Calculated properties

compound; functional; minimum bond length from adsorbed-species zirconium to surface silicon [Å]; shortest bond from adsorbate Zr to surface Zr [Å]; d_Zr–I of the adsorbed species [Å]
ZrI adsorbed on Si-terminated ZrSi2(021) (axes c < a < b); rev-vdW-DF2; 2.64; 3.10; 2.74